Computed values

r²SCAN+rVV10 gives gadolinium oxynitrate (Aem2) a mean Bader effective charge Q_B of Gd of 2.19 e, a mean Bader effective charge Q_B of N of 0.91 e and a mean Bader effective charge Q_B of O of -0.78 e.
r2SCAN meta-GGA predicts that the calcium platinum gallium germanide CaPt2GaGe (P4/nmm) has a mean Bader effective charge Q_B of Ca of 1.46 e, a mean Bader effective charge Q_B of Pt of -1.15 e, a mean Bader effective charge Q_B of Ga of 0.52 e and a mean Bader effective charge Q_B of Ge of 0.32 e.
r2SCAN meta-GGA predicts that SrAu2Zn6 (P4/mmm) has a mean Bader effective charge Q_B of Sr of 1.44 e, a mean Bader effective charge Q_B of Au of -0.99 e and a mean Bader effective charge Q_B of Zn of 0.09 e.
r²SCAN+rVV10 predicts that the scandium iridium chloride ScIrCl6 (C2) has a mean Bader effective charge Q_B of Sc of 2.01 e, a mean Bader effective charge Q_B of Ir of 1.03 e and a mean Bader effective charge Q_B of Cl of -0.51 e.
r2SCAN meta-GGA predicts that LaYPd5Ga2 (P4/mmm) has a mean Bader effective charge Q_B of La of 1.48 e, a mean Bader effective charge Q_B of Y of 1.85 e, a mean Bader effective charge Q_B of Pd of -0.67 e and a mean Bader effective charge Q_B of Ga of 0.00 e.
r2SCAN meta-GGA predicts that AsIrMgO6 (P-31c) has a mean Bader effective charge Q_B of Mg of 1.79 e, a mean Bader effective charge Q_B of Ir of 2.04 e, a mean Bader effective charge Q_B of As of 2.82 e and a mean Bader effective charge Q_B of O of -1.11 e.
r2SCAN meta-GGA predicts that the hafnium nickel silicide Hf3NiSi3 (C2/m) has a mean Bader effective charge Q_B of Hf of 1.44 e, a mean Bader effective charge Q_B of Ni of -0.93 e and a mean Bader effective charge Q_B of Si of -1.13 e.
r2SCAN meta-GGA predicts that intermetallic La2PdGa8 (P4/mmm) has a mean Bader effective charge Q_B of La of 1.25 e, a mean Bader effective charge Q_B of Pd of -0.93 e and a mean Bader effective charge Q_B of Ga of -0.20 e.
r2SCAN meta-GGA gives Sr2Au2Zn3 (C2/m) a mean Bader effective charge Q_B of Sr of 1.34 e, a mean Bader effective charge Q_B of Au of -1.26 e and a mean Bader effective charge Q_B of Zn of -0.06 e.
r2SCAN meta-GGA predicts that the uranium copper germanide UCu2Ge2 (I4/mmm) has a mean Bader effective charge Q_B of U of 1.52 e, a mean Bader effective charge Q_B of Cu of -0.14 e and a mean Bader effective charge Q_B of Ge of -0.62 e.
r²SCAN+rVV10 gives Tl3PuS3 (P21/m) a mean Bader effective charge Q_B of Tl of 0.52 e, a mean Bader effective charge Q_B of Pu of 1.80 e and a mean Bader effective charge Q_B of S of -1.12 e.
r2SCAN meta-GGA predicts that LaMgO6RuSr (Pc) has a mean Bader effective charge Q_B of Sr of 1.62 e, a mean Bader effective charge Q_B of La of 2.16 e, a mean Bader effective charge Q_B of Mg of 1.76 e, a mean Bader effective charge Q_B of Ru of 2.10 e and a mean Bader effective charge Q_B of O of -1.27 e.